[r²SCAN+D3(BJ)+SOC] YTi₂Rh₂ (I4/mmm, #139), neutral missing rhodium atom, 25-atom host supercell, chemical potentials taken from the elemental phases (remark: doubtful: it includes the strain energy of another functional's geometry): formation enthalpy = 3.79 eV